{"formula": "Hf3ZrMn2", "sg": "P4/mmm", "case": "neutral Hf interstitial, 24-atom cell, from the pure elements", "xc": "HSE06 hybrid DFT", "remark": "doubtful: it includes the strain energy of another functional's geometry", "defect formation enthalpy ΔH_f [eV]": 7.0}
{"formula": "TaPt", "sg": "Pmma", "case": "(001) surface, 9.9 Å film", "xc": "HSE06 hybrid DFT", "calculated E_g [eV]": 0.0, "observed": "bulk TaPt (phase not stated): band gap = 0 eV (a metal, no gap)"}
{"formula": "Ti4AlSiN2", "sg": "#187", "xc": "HSE06 hybrid DFT", "D(E) averaged from about 0.2 eV below to about 0.2 eV above E_F [states/eV per atom]": 0.355}
{"formula": "CaPt2", "sg": "#194", "xc": "DFT (PBEsol)", "D(E) averaged from about 0.4 eV below to about 0.4 eV above E_F [states/eV per atom]": 0.578}
{"formula": "AgCuAl3", "sg": "#164", "case": "(11-20)-oriented surface, slab thickness = 8.4 Å", "xc": "r2SCAN+SOC", "D(E) averaged from about 0.2 eV below to about 0.2 eV above E_F [states/eV per atom]": 0.316}
{"formula": "CaPb3Cu4As4F4", "sg": "I4mm", "xc": "MS-PBEl", "remark": "doubtful: it includes the strain energy of another functional's geometry", "mixing energy relative to CaCuAsF and PbCuAsF in the P4/nmm structure [meV per atom]": -6.405}
{"formula": "Ti2Co3Pt3", "sg": "R-3m", "xc": "optB88-vdW", "average volume per atom [Å^3/atom]": 14}
{"formula": "Bi2Ge3O9", "sg": "#176", "case": "Ni replacing Ge, 1-in-6 replacement", "xc": "DFT (PBEsol)", "total magnetization of the cell [μ_B]": 4, "largest local spin magnetic moment μ_spin [μ_B]": 1.904}